DFT results

compound	symmetry	system	method	remark	result
post-perovskite calcium iridate	-	-	rMS-RPBEl	doubtful: it includes the strain energy of another functional's geometry	ΔHf -1.45 eV atom⁻¹
Al3GaS2Se4	P1	-	DFT (r2SCAN)	-	incompressibility 33 GPa
W7Mo5	Cmmm, #65	neutral vacant W site (site 1 of 3), 24-atom supercell, Mo-rich conditions	DFT (PBEsol)	-	E_f 3.52 eV
CdZn4O5	I-4	-	DD-RSH-CAM	-	calculated largest gap near EF 3.096 eV; calculated E_LUMO − E_HOMO 3.096 eV